Simulation summary

Formula  Space group  Case  measured  Method  Remark  Calculated band-gap energy [eV]
Sn$_{2}$Ge$_{2}$SeS$_{2}$Te  Pm  uniaxial [001] strain of +1.6%, laterally clamped  -  PBE0@PBE  -  1.30
zinc-blende tin carbide  -  -  -  HSE06 hybrid DFT  -  1.45
AlGaInAs$_{3}$  P3m1  -  -  revTPSS  doubtful: so small a gap may close between the k-points  0.07
RbKS3  Cmc21  -1.5% uniaxial strain along [001]  -  HSE06@PBE  -  2.40
AlIn$_{3}$Y$_{2}$N$_{6}$  Cm  -  -  HSE06 hybrid DFT  -  1.41
BST50  P4/mmm  -  Ba0.5Sr0.5TiO3 (alloy, Pm-3m): optical gap = 3.2 eV (film, spin-coated at 8000 rpm on Si(100), annealed 850 C, reflectance Tauc plot)  DFT-LDA  -  1.75
zinc(II) selenide  P6$_{3}$mc  lattice parameters set to ZnS values  ZnSe (F-43m): band gap = 2.7 eV (p-type)  DFT (PBE)  -  1.84
ZnCoO$_{2}$  P3m1  P3m1 ordering, 17% unlike pairs  -  DFT (PBEsol)  -  0.00
BaPbHf2O6  Pmm2  -  -  DFT (PBE)  -  3.46
Li$_{3}$NaC$_{2}$O$_{6}$  C2/m  under an applied pressure of 4 GPa  -  GLLB-SC  -  7.91
PbAg$_{2}$GeO$_{4}$  P$\bar{3}$m1  under an applied pressure of 6 GPa  -  PBE+D3(BJ)  -  0.00
PbSnAg$_{2}$I$_{6}$  P4/m  -  -  HSEsol  -  0.63
Ga$_{3}$PAs$_{2}$  P3m1  +0.75% shear deformation between [0001] and [1$\bar{1}$00]  -  HSE06@PBE  -  1.28
GaTe  -  sheet  -  LDA (VWN)  -  1.41
CdZnTe2  P3m1  -  -  HSE06@PBE  -  1.35
Bi$_{2}$Sb$_{2}$Se$_{3}$Te$_{3}$  -  2D slab  -  DFT-LDA  -  0.67
Cd2ZnS2Se  Imm2  +3% uniaxial strain along [100]  -  PBE+D3(BJ)  -  1.10
Sn$_{2}$PbSrO$_{6}$  Pmn2$_{1}$  lattice parameters set to SrPbRu$_{2}$O$_{6}$ values  -  HSE06 hybrid DFT  -  3.05
beta-quartz silicon dioxide  -  +1.6% (0001) biaxial strain  unstrained SiO2 (quartz, P3121): band gap = 9.0 eV (approximate)  HSE06@PBE  -  7.40
Mo$_{2}$CrN$_{3}$  P$\bar{3}$m1  lattice parameters set to WMo$_{2}$N$_{3}$ values  -  DFT (PBEsol)  doubtful  0.00
SnGe$_{2}$O$_{6}$  C222  under an applied pressure of 4 GPa  -  SCAN  -  3.35
tungsten disulphide  P6$_{3}$/mmc  -1.5% (0001) biaxial strain  unstrained WS2 (P63/mmc): band gap = 1.4 eV (indirect, bulk)  HSE06@PBE  -  1.38
silver(I) nitrate  R$\bar{3}$c  -  -  mBJ  -  2.48
cadmium thiogallate  Fd$\bar{3}$m  lattice parameters set to CdAl$_{2}$S$_{4}$ values  unstrained CdGa2S4 (I-4): band gap = 3.44 eV (single crystal, photoelectric measurements)  DFT (PBEsol)  -  1.56
β-germanium(IV) nitride  -  -  -  HSE06@PBE  -  3.63
ilmenite-type zinc metagermanate  R$\bar{3}$  -  -  HSE06 hybrid DFT  -  4.31
HfTiO4  P-4m2  -  HfTiO4 (orthorhombic, Pbcn): optical gap = 3.42 eV (film, annealed, indirect allowed transition, XPS Hf:Ti 0.38:0.62, optical absorption)  HSE06 hybrid DFT  -  3.89
ZnCd$_{2}$NiMg$_{2}$  F222  uniaxial [100] strain of +2%, laterally clamped  -  r2SCAN meta-GGA  -  0.00
Zn$_{2}$Ni$_{7}$CoLa$_{2}$  P$\bar{6}$m2  +3% (0001) biaxial strain  -  r2SCAN meta-GGA  -  0.00
AlBNP  P$\bar{6}$m2  uniaxial strain ε = +2% along [11$\bar{2}$0]  -  HSE06@PBE  -  0.47
cubic strontium hafnate  Pm$\bar{3}$m  -  band gap = 6.1 eV (cubic perovskite)  DFT (PBE)  -  3.77
TiHfSrBaO$_{6}$  Pmm2  -  -  TASK  -  3.51